First-principles data

## TiBa$_2$OS$_3$ (Immm, No. 71)
DFT (PBEsol) results
remark: doubtful
orientationally averaged electronic relative permittivity ε$_r$,∞: 8.591
n$_{avg}$ (long-wavelength limit, mean over directions): 2.931

## RhBaO$_6$Br (P312, No. 149)
DFT (PBEsol) results
remark: doubtful
orientationally averaged electronic relative permittivity ε$_r$,∞: 12.40
n$_{avg}$ (long-wavelength limit, mean over directions): 3.522